DFT results

With vdW-DF3-opt1, we obtain for orthorhombic Sr2InGa3S8 (P222, orthorhombic) (remark: doubtful: it includes the strain energy of another functional's geometry) a mixing energy relative to SrIn2S4 and SrGa2S4 in the I422 structure of 7.774 meV/atom.